Calculated properties

[HSE06] La3CoAl3Si2 [P-62m]: DOS within ~0.2 eV of EF = 0.212 states/eV per atom
[mBEEF] Hg2Al10NbTaTi2 [Pmm2, No. 25], far pair: DOS within ~0.4 eV of EF = 0.488 states/eV per atom
[HSE06+D3(BJ)] YTeBr [Pmmn, No. 59], La(Y) defect, 1 in 8: theoretical maximum bandgap in the neighbourhood of the Fermi energy = 2.059 eV, theoretical E_LUMO − E_HOMO = 2.059 eV
[HSE06] Al5Ni2Co2Rh(1 1 0) slab [P4/mmm, No. 123], 4.0 Å film: DOS within ~0.2 eV of EF = 0.403 states/eV per atom, spin polarization around the Fermi energy = 4.92 %, largest local spin magnetic moment μ_spin = 1.762 μ_B
[PET-OMat-S (machine-learned potential)] Al8SiCN4S2 [Amm2, No. 38]: speed of sound (shear waves, polycrystal) = 4.984 km/s, Debye temperature from elastic wave velocities = 683.6 K
[HSE06] LaMgNO(1 0 0) slab [Pca2_1, No. 29], 14.2 Å film: surface energy σ = 0.8 J m⁻²
[PBEsol] β-MoGe2 [I4/mmm, No. 139], Nb(Mo) defect, 1 in 9: DOS within ~0.4 eV of EF = 0.288 states/eV per atom
[PBEsol] ordered Cd0.6Hg0.4Se(11-20) slab [R3m, No. 160], 8.6 Å film: surface energy σ = 0.3 J m⁻²